DFT results

Within PET-OMAD-S (machine-learned potential), AlB2-type lutetium diboride is found to have a c44 of 148.6 GPa, a Poisson's ratio (Hill) of 0.197, a longitudinal sound velocity v_l (polycrystalline) of 5.998 km s⁻¹, a polycrystalline transverse sound velocity of 3.684 km s⁻¹ and a θ_D from the mean sound velocity of 545.5 K.